Computed values

MgO in Fm-3m, no. 225, Pd incorporated on the Mg sublattice (Pd_Mg), charge +1, spin 1/2, about D4h symmetry, nucleus: Mg with 6 O at 2.07 to 2.15 Å, 3.01 Å from the atom with the most spin, mean of 8 alike; DD-PBE0 on HSE06 geometries (remark: the isotropic part lacks core polarization); isotropic ²⁵Mg hyperfine coupling a: 0.59 MHz; axial ²⁵Mg hyperfine coupling b (A∥ = a + 2b): -0.12 MHz
4H-SiC, Sc incorporated on the Si sublattice neighboring Mg incorporated on the Si sublattice (Sc_Si–Mg_Si), 4H polytype, charge -1, spin 1, on the hexagonal site of Si and the quasi-cubic site of Si, about C1 symmetry, nucleus: Mg with 4 C at 2.06 to 2.14 Å, part of the defect, 2.09 Å from the atom with the most spin; HSE06 hybrid DFT (remark: the ground state is unsure; the isotropic part lacks core polarization); isotropic ²⁵Mg hyperfine coupling a: 5.74 MHz; axial ²⁵Mg hyperfine coupling b (A∥ = a + 2b): -1.60 MHz